We ran HSE06 on CsSiB3O7 (space group Pna21) and found that its computed band gap is 7.3 eV.

We ran HSE06 on CsRb$_2$Sn$_2$F$_7$ (space group C2/m) and found that its computed band gap is 4.2 eV.

We ran HSE06 on LiUCl$_6$ (space group C2) and found that its computed band gap is 3.5 eV.

When Al2SiO4F2 (space group Pnma) is calculated with GW (G₀W₀@r2SCAN), the computed band gap is 10.1 eV.

We ran HSE06 on Hf$_2$TiNiPd$_3$As$_4$ (space group Pm) and found that its computed band gap is 0.0 eV.

When Ni$_5$Pt$_3$ (space group Cmmm) is calculated with HSE06, the computed band gap is 0.0 eV.

We ran r2SCAN+rVV10 on LiAu$_3$ZrTe$_4$ (space group P$\bar{4}$3m) and found that its computed band gap is 1.1 eV.

We ran HSE06 on Nb$_3$TeCl$_7$ (space group P$\bar{3}$m1) and found that its computed band gap is 1.6 eV.